monoclinic K2NaAgAl4S8 [P21/c] / Boltzmann equation in r²SCAN+rVV10 / relative coherence contribution to the lattice thermal conductivity at room temperature (dispersion-corrected r2SCAN) 53 % / κL anisotropy (max/min) at room temperature from the r²SCAN phonon BTE 1.33 / r2SCAN BTE phonon thermal conductivity κph in the direction of poorest heat conduction at room temperature 0.66 W/mK / r2SCAN+vdW average phonon linewidth-to-frequency ratio at room temperature 4.4 % / average κL at room temperature (BTE, r2SCAN) 0.77 W/mK
rhombohedral Cs3Rb6Tl3Re12Te29Se [R3] / Boltzmann equation in r²SCAN+rVV10 / relative coherence contribution to the lattice thermal conductivity at room temperature (dispersion-corrected r2SCAN) 64 % / κL anisotropy (max/min) at room temperature from the r²SCAN phonon BTE 1.04 / r2SCAN BTE phonon thermal conductivity κph in the direction of poorest heat conduction at room temperature 0.17 W/mK / r2SCAN+vdW average phonon linewidth-to-frequency ratio at room temperature 5.3 % / average κL at room temperature (BTE, r2SCAN) 0.18 W/mK